First-principles data

Task: estimate the PBEsol result for Pt3Al (space group Pm-3m) (+1.6% biaxial strain in the (110) plane, other dimensions held).
Answer: lowest optical phonon at the zone centre (negative if imaginary) 88.47 cm⁻¹

Q: What does PET-OMat-S (machine-learned potential) give for rutile O<sub>2</sub>Sn (space group P4<sub>2</sub>/mnm) ((110) in-plane biaxial strain of +1.2%)?
A: The mean lattice thermal conductivity at 300 K is 30.48 W/(m K), the lattice thermal conductivity across the c axis at 300 K is 25.47 W/(m K), the lattice thermal conductivity along the c axis at 300 K is 40.51 W/(m K) and the mean lattice thermal conductivity at 300 K with a single isotope of each element is 31.88 W/(m K).
In experiments on unstrained O2Sn (P42/mnm), the thermal conductivity is 0.311 W/(cm K), or 31.1 W/(m K) (ceramic, 315 K, 98 wt% O2Sn, bulk density 6.5 g/cm3). In experiments on unstrained O2Sn (rutile, P42/mnm), the thermal conductivity is 55 W/(m K) (in the basal plane). In experiments on unstrained O2Sn (tetragonal, P42/mnm), the thermal conductivity is 51.4 W/(m K) (single crystal, along c, 298 K, laser flash).

Task: estimate the SCAN result for TiSi2-type Ge<sub>2</sub>Ti.
Answer: density of states within about 0.2 eV of the Fermi level 0.341 states/eV per atom

Task: estimate the r2SCAN result for rhombohedral BiLiS<sub>2</sub> (space group R-3m).
Answer: volume 21 Å³ per atom

Task: estimate the HSE06 result for orthorhombic Ba<sub>6</sub>Cd<sub>2</sub>In<sub>3</sub>Na (space group Immm).
Answer: calculated band gap 0.0 eV

Q: What does PBEsol give for tetragonal CHf<sub>2</sub>O (space group P4/mmm)?
A: The energy of formation is -1.7 eV per atom.

Q: What does r2SCAN+D3(BJ) give for Rb2SnTeO6 (space group R3)?
A: The mean electron mass is 0.45 electron masses.

Task: estimate the PBEsol result for tetragonal BaFe<sub>2</sub>NSi<sub>2</sub> (space group I4/mmm).
Answer: volume 15 Å³ per atom